Computed values

When Rb2Li2Cd2Se3S (C2, monoclinic) is calculated with LDA (remark: doubtful: it includes the strain energy of another functional's geometry), the energy of mixing from RbLiCdS2 and RbLiCdSe2 in the I-4m2 structure is 2.628 meV/atom.